the reaction [NbO(OH)4(H2O)]⁻ + C2H4O2 ⇌ [NbO(C2H3O2)(OH)3(H2O)]⁻ + H2O in aqueous solution (ligand, in any protonation state: acetate) was studied in LC-ωPBE-D3(BJ)/SMD//B3LYP-D4 with no outer waters (remark: not checked against measurements, and ωB97M-V/SMD's mean absolute error on binding constants is 8.1 log units), where its log10 of the equilibrium constant at 25 °C equals 5.4.

Within r2SCAN, an O atom (bonded to 1 In and 3 Zn at 1.98 to 2.16 Å) in amorphous multicomponent oxide with In, Ga and Zn cations in a mole ratio of 5:1:3 (defect-free quenched configuration #1) (remark: such values missed their lab check; a learned potential made the glass; the sign means little, as η is near 1) is found to have a quadrupole coupling C_Q of ¹⁷O of 1.79 MHz and a field-gradient asymmetry η of 0.97.

the initial intermediate in aqueous-phase Si–O bond breaking by NH3 in the SiF3–OSiH3 cluster model of SiO2 (3 further explicit waters, etchant at 1 mol/L, associative path; at this point: adduct) was studied in ωB97M-V/SMD//B3LYP-D4, where its Si-O Wiberg bond order (bond to the leaving group) equals 0.70, its intrinsic atomic orbital charge on the central Si equals 2.03 e and its intrinsic atomic orbital charge on the leaving O equals -1.03 e.

Ru deposition on the (10-15) face of Ru via thermal ALD half-cycles of Ru(acac)3 and NH3 (doses: 10 Pa for 2 s then 100 Pa for 10 s, with 5 s purges, acac: acetylacetonate) was studied in a mean-field microkinetic model on RPBE//rev-vdW-DF2 (worse than guessing on published processes) (remark: this model missed its lab check; every site acts as a step edge in the model; the precursor already loosens a ligand as it lands; the model has no sink for the precursor's carbon, so any that stays limits growth; no growth of Ru; that may be false, as this functional puts deposition too far uphill), where its net Ru growth per cycle (200 °C) equals 0.00 atoms/nm², its net Ru growth per cycle (300 °C) equals 0.00 atoms/nm² and its net Ru growth per cycle (400 °C) equals 0.13 atoms/nm².

the splitting of the silicon model compound Si(OH)3-SiH2OH at the Si-Si bond by the OH⁻ anion in water (3 additional explicit H₂O, etchant at 1 mol L⁻¹, associative reaction path) was studied in LC-ωPBE-D3(BJ)/SMD//B3LYP-D4 (remark: this method missed its lab check; the change with temperature is unreliable), where its log10 of the Eyring rate per bond in s⁻¹ (80 °C, 1 mol/L of etchant) equals 4.5.

Within r²SCAN + T-matrix and Boltzmann transport, the point defect Hf_Ga in ZnInGaO4 [R3m] (ordered host, 1×10²⁰ defects per cm³ in charge state +1, excluding free-carrier scattering) (remark: this method missed its lab check on dopants that give free carriers; the defect's scattering is probably a little low; the real, disordered material conducts heat much less well) is found to have a mean phonon-defect scattering rate (0.5 THz) of 0.019 ns⁻¹, a mean phonon-defect scattering rate (1 THz) of 0.35 ns⁻¹, a mean phonon-defect scattering rate (1.5 THz) of 2.4 ns⁻¹, a mean phonon-defect scattering rate (2 THz) of 12 ns⁻¹, a mean phonon-defect scattering rate (3 THz) of 51 ns⁻¹ and a mean phonon-defect scattering rate (4 THz) of 40 ns⁻¹.

the reaction cyclo[C(CH2CH3)(SiI)CHCHCHCH]* → cyclo[C(CH2CH3)(Si)CHCHCHCH]* + I* on Ni/Si-terminated NiSi(111) was studied in rev-vdW-DF2 (remark: not checked against measurements), where its reaction energy (each species adsorbed separately) equals -0.58 eV.

Within HSE06, wurtzite AlN doped with 16.7% Yb on the cation sites (zero pressure, one Al40Yb8N48 SQS, single-domain state) (remark: the same calculation in r2SCAN+rVV10 missed its lab check) is found to have a piezoelectric constant d33 of 10.1 pm/V, a piezoelectric constant d31 of -4.1 pm/V, a piezoelectric constant d15 of -3.3 pm/V and a piezoelectric constant d33,f of a clamped film (along c) of 6.57 pm/V.

Within transition-state theory on r²SCAN+rVV10, the reaction [C5H7O2]* + WCl5 → Cl* + [C5H7O2]WCl4 at a full inhibitor layer of acetylacetone (enol) (bound by Hacac + NH2* → C5H7O2* + NH3; 3.4 per nm²), less one molecule per cell, on amorphous Si3N4, surface groups: 4.3 NH2/nm² + 4.3 NH/nm² (1.16 nm² surface unit cell, gas-phase pressure of 10 Pa) (remark: not checked against measurements; its edge-sharing tetrahedra may be unusually reactive; one patch of a glass that a learned potential made; the slab has a lower form; with estimated vibrations) is found to have a log10 of the net rate per site in s⁻¹, ignoring competing reactions (250 °C) of -21.3, a log10 of the net rate per site in s⁻¹, ignoring competing reactions (400 °C) of -15.7 and a log10 of the net rate per site in s⁻¹, ignoring competing reactions (550 °C) of -13.2.

Within binary-encounter-Bethe (BEB) theory on Hartree-Fock orbitals with an ωB97M-V threshold, gaseous InH2(NH2) (name: amidodihydridoindium) (remark: not checked against measurements) is found to have a peak total electron-impact ionization cross section of 7.61 Å² and an electron energy at the peak of the ionization cross section of 75 eV.

Within harmonic transition-state theory on optB88-vdW//rev-vdW-DF2, SiH2I2* → SiH2I* + I* on Ru/Si-terminated RuSi(110) with the CsCl structure (remark: the same calculation in rev-vdW-DF2 missed its lab check on barriers; it probably has a faster way to split; only an estimate, as no saddle converged) is found to have a log10 of the forward rate constant in s⁻¹ (200 °C) of 11.0, a log10 of the forward rate constant in s⁻¹ (300 °C) of 11.3, a log10 of the forward rate constant in s⁻¹ (400 °C) of 11.5, a log10 of the backward rate constant in s⁻¹ (300 °C, per site at unit coverages) of 4.7 and a log10 of the reaction probability per collision from the gas (300 °C) of 0.0.

Within a collision-limit estimate on ωB97M(2)//PBE0-D3(BJ), the gas-phase reaction [GaBr3]2 → 2 GaBr3 (remark: not checked against measurements) is found to have a log10 of an upper bound on the high-pressure rate constant in s⁻¹ (200 °C) of 9.3, a log10 of an upper bound on the high-pressure rate constant in s⁻¹ (300 °C) of 11.0 and a log10 of an upper bound on the high-pressure rate constant in s⁻¹ (400 °C) of 12.1.

gaseous NbOF (name: fluorooxoniobium) was studied in binary-encounter-Bethe (BEB) theory on Hartree-Fock orbitals with an ωB97M-V threshold (remark: not checked against measurements; Hartree-Fock's electronic state may differ from DFT's), where its total electron-impact ionization cross section at 70 eV equals 6.60 Å², its total electron-impact ionization cross section at 100 eV equals 6.70 Å², its total electron-impact ionization cross section at 200 eV equals 5.73 Å², its total electron-impact ionization cross section at 500 eV equals 3.60 Å² and its total electron-impact ionization cross section at 1000 eV equals 2.24 Å².

gaseous IrF2(NH2) (name: amidodifluoroiridium) was studied in ωB97X-D3(BJ), where its Hirshfeld charge on the Ir atom equals 0.32 e, its Hirshfeld charge on each F atom equals -0.21 e and its Hirshfeld charge on the amido ligand equals 0.11 e.

Within r²SCAN + T-matrix and Boltzmann transport, Al on Ge's site in zinc-blende GeSi [F-43m] (ordered model, charge -1, no free-carrier scattering, 1e20 defects/cm³) (remark: this method missed its lab check on dopants that give free carriers; the real, disordered material conducts heat much less well) is found to have a mean phonon-defect scattering rate from the mass change alone (0.5 THz) of 0.0038 ns⁻¹, a mean phonon-defect scattering rate from the mass change alone (1 THz) of 0.061 ns⁻¹, a mean phonon-defect scattering rate from the mass change alone (1.5 THz) of 0.32 ns⁻¹, a mean phonon-defect scattering rate from the mass change alone (2 THz) of 1.1 ns⁻¹, a mean phonon-defect scattering rate from the mass change alone (3 THz) of 11 ns⁻¹ and a mean phonon-defect scattering rate from the mass change alone (4 THz) of 42 ns⁻¹.

Within optB88-vdW//rev-vdW-DF2, CF2C(O)CHC(CF)O/Cu(111) (remark: the same calculation in rev-vdW-DF2 missed its lab check) is found to have a formation energy (against H2O(g), CH4(g), HF(g) and H2(g)) of 10.41 eV.